Calculated properties

Compound; Space group; System; Theory; Result
Bi6IrO12; R-3; -; Boltzmann equation in r2SCAN; "coherence fraction κC/(κP + κC) at room temperature from r2SCAN BTE calculations 21.65 %; mean fractional phonon linewidth ⟨Γ/ω⟩ at room temperature from r²SCAN 4.1 %"
Bi2InO6; P4_2/mnm; -; r2SCAN+rVV10, for the best-conducting or the mean polarisation; energy of the first plasmon for the polarisation of highest conductivity or averaged over polarisations 1.17 eV
CdZnO2 (110) surface; Pmc2_1; -; r²SCAN; surface energy per unit area 0.96 J/m^2
GaWN3; Cc; (010) surface; r²SCAN; surface energy per unit area 1.44 J/m^2